First-principles data

Task: estimate the PBE+D3(BJ) result for a neutral W-site vacancy (site 4 of 4) in ordered WS1.75Se0.25 (Cm) (24-atom simulation cell).
Answer: average outward relaxation of the first-neighbor shell around the defect -0.004 Å and max. displacement of host atoms 0.435 Å

Q: What does DFT-PBE give for a neutral P-on-Sb antisite in ordered InP0.25As0.5Sb0.25 (Pmm2) (32-atom simulation cell)?
A: The average outward relaxation of the first-neighbor shell around the defect is -0.202 Å and the max. displacement of host atoms is 0.203 Å.

Task: estimate the DFT-PBEsol result for a neutral Cs vacancy in CsCl-type CsBr (Pm-3m) (32-atom cell).
Answer: average outward relaxation of the first-neighbor shell around the defect 0.113 Å and max. displacement of host atoms 0.209 Å

Q: What does DFT-r2SCAN give for a neutral Sb-site vacancy in α-trimagnesium diantimonide (45-atom simulation cell)?
A: The average outward relaxation of the first-neighbor shell around the defect is -0.038 Å and the max. displacement of host atoms is 0.490 Å.

Q: What does DFT-PBEsol give for a neutral Sn-site vacancy in SnSi2O6 (C2) (36-atom simulation cell)?
A: The average outward relaxation of the first-neighbor shell around the defect is 0.032 Å and the max. displacement of host atoms is 0.262 Å.

Q: What does DFT-PBEsol give for a neutral Hf-on-Zr antisite in ordered Hf0.5Zr0.5O2 (Pmmn) (48-atom simulation cell)?
A: The average outward relaxation of the first-neighbor shell around the defect is -0.015 Å and the max. displacement of host atoms is 0.017 Å.

Task: estimate the DFT-PBE result for a neutral In vacancy (4-fold site) in CuIn5O8 (F-43m) (28-atom cell).
Answer: average outward relaxation of the first-neighbor shell around the defect 0.138 Å and max. displacement of host atoms 0.141 Å

Task: estimate the DFT-PBE result for a neutral Se-site vacancy (next to 3 Mg and 1 Zn) in ordered Mg0.25Zn0.75S0.5Se0.5 (P3m1) (32-atom simulation cell).
Answer: average outward relaxation of the first-neighbor shell around the defect -0.203 Å and max. displacement of host atoms 0.371 Å

Q: What does DFT-r2SCAN give for a neutral Ti-on-Si antisite in benitoite-type TiBaSi3O9 (28-atom simulation cell)?
A: The average outward relaxation of the first-neighbor shell around the defect is 0.167 Å and the max. displacement of host atoms is 0.232 Å.

Q: What does DFT-PBE give for a neutral Al vacancy in B2 CoAl (Pm-3m) (32-atom cell)?
A: The average outward relaxation of the first-neighbor shell around the defect is -0.009 Å and the max. displacement of host atoms is 0.039 Å.

Q: What does DFT-PBEsol give for a neutral Nb vacancy in TaNbN2 (Pmma) (32-atom cell)?
A: The average outward relaxation of the first-neighbor shell around the defect is 0.066 Å and the max. displacement of host atoms is 0.089 Å.

Q: What does DFT-PBE give for a neutral Si-site vacancy in NiCoSi4 (P4/mmm) (24-atom simulation cell)?
A: The average outward relaxation of the first-neighbor shell around the defect is -0.004 Å and the max. displacement of host atoms is 0.053 Å.

Q: What does DFT-r2SCAN give for a neutral O-site vacancy (site 3 of 4) in ordered Si0.25Ge0.75O2 (C2) (24-atom simulation cell)?
A: The average outward relaxation of the first-neighbor shell around the defect is -0.282 Å and the max. displacement of host atoms is 0.394 Å.

Task: estimate the DFT-r2SCAN result for a neutral S-on-Se antisite in NaLuSSe (I41md) (32-atom simulation cell).
Answer: average outward relaxation of the first-neighbor shell around the defect -0.045 Å and max. displacement of host atoms 0.052 Å

Q: What does DFT-PBEsol give for a neutral Cd vacancy (site 1 of 3) in CdZnO2 (P3m1) (36-atom cell)?
A: The average outward relaxation of the first-neighbor shell around the defect is 0.040 Å and the max. displacement of host atoms is 0.195 Å.

Q: What does DFT-r2SCAN give for a neutral Pd-site vacancy in cubic palladium diselenide (24-atom simulation cell)?
A: The average outward relaxation of the first-neighbor shell around the defect is 0.047 Å and the max. displacement of host atoms is 0.066 Å.

Q: What does DFT-r2SCAN give for a neutral C vacancy (next to 2 Hf and 4 Ti) in Hf3Ti3C2N4 (Cm) (36-atom cell)?
A: The average outward relaxation of the first-neighbor shell around the defect is 0.137 Å and the max. displacement of host atoms is 0.222 Å.

Q: What does DFT-PBE give for a neutral W-site vacancy (site 1 of 2) in Mo2W2TaN5 (P3m1) (40-atom simulation cell)?
A: The average outward relaxation of the first-neighbor shell around the defect is 0.037 Å and the max. displacement of host atoms is 0.154 Å.

Task: estimate the DFT-PBEsol result for a neutral Si vacancy in Bi4Si3O12 (I-43d) (38-atom cell).
Answer: average outward relaxation of the first-neighbor shell around the defect 0.218 Å and max. displacement of host atoms 0.587 Å

Q: What does DFT-PBE give for a neutral O-site vacancy (site 3 of 3) in IrRu3O8 (C2/m) (24-atom simulation cell)?
A: The average outward relaxation of the first-neighbor shell around the defect is -0.065 Å and the max. displacement of host atoms is 0.124 Å.

Q: What does DFT-PBEsol give for a neutral In vacancy in ScInAl2O6 (R3) (40-atom cell)?
A: The average outward relaxation of the first-neighbor shell around the defect is 0.141 Å and the max. displacement of host atoms is 0.431 Å.

Q: What does DFT-r2SCAN give for a neutral Si vacancy in zinc-blende SiGe (F-43m) (54-atom cell)?
A: The average outward relaxation of the first-neighbor shell around the defect is -0.124 Å and the max. displacement of host atoms is 0.124 Å.

Task: estimate the DFT-PBEsol result for a neutral Ba-site vacancy in barium trisulfide (P-421m) (32-atom simulation cell).
Answer: average outward relaxation of the first-neighbor shell around the defect 0.023 Å and max. displacement of host atoms 0.172 Å

Q: What does PBE+D3(BJ) give for a neutral vanadium-on-Ta antisite in TaVSe4 (P-6m2) (biaxial ε_∥ = -0.8% on (0001), 24 atoms/cell)?
A: The average outward relaxation of the first-neighbor shell around the defect is -0.055 Å and the max. displacement of host atoms is 0.056 Å.